Calculated properties

Task: estimate the rev-vdW-DF2 result for CaLuS2 in R-3m.
Answer: average volume per atom 20.6 A^3/atom

Task: estimate the DFT-r2SCAN result for Ti4GaSn in P-6m2, #187 (-1.5% isotropic strain within the (11-20) plane).
Answer: average volume per atom 16.8 A^3/atom

Q: What does CHGNet 0.3.0 (machine-learned potential) give for Cd2SSe in I41/amd (-1.5% biaxial strain in the (001) plane)?
A: The average volume per atom is 22.4 A^3/atom.

Q: What does DFT-PBEsol give for TiNbMoAl in P4mm, #99?
A: The average volume per atom is 16.0 A^3/atom.